AsCa2P3Si2 (C2, #5) by AFQMC on cohesion (against r2SCAN) -> AFQMC correction to E_coh -0.01 eV/atom
Br2Ca2S (P-3m1, #164) by AFQMC on cohesion (against r2SCAN) -> AFQMC correction to E_coh -0.04 eV/atom
Ba2BeN2 (I4/mmm) by AFQMC on cohesion (against r2SCAN) -> AFQMC correction to E_coh -0.13 eV/atom
mercury(II) molybdate (C2/c, #15) by AFQMC on cohesion (against r2SCAN) -> AFQMC correction to E_coh 0.02 eV/atom
BCu2GaS4 (I-4, #82) by AFQMC on cohesion (against r2SCAN+rVV10) -> AFQMC correction to E_coh -0.16 eV/atom
AlO3Si (P-31m, #162) by AFQMC on cohesion (against r2SCAN) -> AFQMC correction to E_coh 0.02 eV/atom
BeGeP2 (I-42d, #122) by AFQMC on cohesion (against r2SCAN+rVV10) -> AFQMC correction to E_coh -0.10 eV/atom
Rb2CdGeTe4 (I-42m) by AFQMC on cohesion (against r2SCAN+rVV10) -> AFQMC correction to E_coh -0.13 eV/atom